PrCr4Al8 (I4/mmm): theory against experiment

Lattice constant c: calculated: PBE 5.065 Å | measured: 5.128 Å (CeMn4Al8 type)
Lattice constant a: calculated: PBE 9.033 Å | measured: 9.033 Å (CeMn4Al8 type)